We ran r2SCAN meta-GGA on Os2 P2 Sr1 (I4/mmm) and found that its imaginary part of the interband dielectric function at 3 eV is 9.7 and its imaginary part of the interband dielectric function at 5 eV is 4.9.
When La4 Pt1 Te3 (Cmmm) is calculated with r2SCAN+rVV10, the imaginary part of the interband dielectric function at 3 eV is 8.9 and the imaginary part of the interband dielectric function at 5 eV is 7.8.
We ran r2SCAN+rVV10 on Ba2 Bi5 Pt1 (I4mm) and found that its imaginary part of the interband dielectric function at 0.5 eV is 51, its imaginary part of the interband dielectric function at 0.75 eV is 53, its imaginary part of the interband dielectric function at 1 eV is 51, its imaginary part of the interband dielectric function at 1.25 eV is 23, its imaginary part of the interband dielectric function at 1.5 eV is 18 and its imaginary part of the interband dielectric function at 2 eV is 17.
We ran r2SCAN meta-GGA on Ga1 Nb2 Pd9 (P4/mmm) and found that its imaginary part of the interband dielectric function at 0.5 eV is 35, its imaginary part of the interband dielectric function at 0.75 eV is 31, its imaginary part of the interband dielectric function at 1 eV is 36, its imaginary part of the interband dielectric function at 1.25 eV is 40, its imaginary part of the interband dielectric function at 1.5 eV is 45 and its imaginary part of the interband dielectric function at 2 eV is 41.
When B6 Ni21 Zr2 (Fm-3m) is calculated with r2SCAN meta-GGA, the imaginary part of the interband dielectric function at 0.5 eV is 86, the imaginary part of the interband dielectric function at 0.75 eV is 72, the imaginary part of the interband dielectric function at 1 eV is 44, the imaginary part of the interband dielectric function at 1.25 eV is 26, the imaginary part of the interband dielectric function at 1.5 eV is 26 and the imaginary part of the interband dielectric function at 2 eV is 20.
When Ba2RhPd (P21/m) is calculated with r2SCAN meta-GGA, the imaginary part of the interband dielectric function at 0.5 eV is 3.8, the imaginary part of the interband dielectric function at 0.75 eV is 7.9, the imaginary part of the interband dielectric function at 1 eV is 7.9, the imaginary part of the interband dielectric function at 1.25 eV is 9.3, the imaginary part of the interband dielectric function at 1.5 eV is 14 and the imaginary part of the interband dielectric function at 2 eV is 14.
We ran r2SCAN meta-GGA on SrLaGe4 (I-4m2) and found that its imaginary part of the interband dielectric function at 3 eV is 16 and its imaginary part of the interband dielectric function at 5 eV is 7.8.
We ran r2SCAN meta-GGA on Li2NiPdH6 (Fm-3m) and found that its imaginary part of the interband dielectric function at 3 eV is 2.9 and its imaginary part of the interband dielectric function at 5 eV is 1.5.